Computed values

crystal  case  functional  remark  binding energy offset of the hafnium 4f7/2 photoemission peak from the substrate's own peak [eV]
hydroxylated m-HfO2(-111) with terminal and bridging OH coverages of 2.3 and 2.3 nm⁻²  surface Hf atom (bonded to 6 O, and to N of the adsorbate; 1.4 Å below the adsorbate-free surface's top heavy atom; one of 2 alike) beside reacted W(NtBu)2(NMe2)2 (turned into C12H31N4OW (with OH from the slab, on Hf and O)), 0.57 nm⁻² coverage  HSE06 ΔSCF on r2SCAN+rVV10 geometries  its lab check passed, but had no case like this; other products may be lower; less sure for a transition metal in a compound  0.07